Calculated properties

Calculations on vanadium replacing magnesium in karrooite (Ti2MgO5) (Cmcm) (1 of 6 replaced) with r²SCAN yield a unit-cell edge length a of 3.737 Å, a b-axis lattice constant of 9.717 Å, a unit cell dimension c of 10.01 Å, a mean distance between the dopant and its 6 nearest neighbours of 2.026 Å and a ΔV_atom/V_atom of 0.128 %.
With HSE06, we obtain for Ga2Sc2La (I4/mmm) a theoretical bandgap energy of 0.0 eV.
With r²SCAN, we obtain for ordered Ga0.5Al0.5P0.25Sb0.25As0.5 (Pm) an E_f of -0.5 eV atom⁻¹.
With r²SCAN, we obtain for the (101) Al3Ru2 surface (I4/mmm) (thickness t = 9.0 Å) a near-Fermi-level density of states (DOS, window half-width ≈ 0.2 eV) of 0.355 states/eV per atom.
Calculations on the (001) TiHf4C2N3 surface (Immm) (thickness t = 7.9 Å) with TM yield a near-Fermi-level density of states (DOS, window half-width ≈ 0.2 eV) of 0.414 states/eV per atom.
With HSE06, we obtain for In4GaBP6 (Cm) an E_f of -0.2 eV atom⁻¹.
Calculations on Cu4In4TeSe3S4 (P1) with PBEsol yield an E_f of -0.4 eV atom⁻¹.
Calculations on the (10-10) surface of ScAl5N6 (P31m) (14.3 Å film) with LDA yield an IP of 6.1 eV.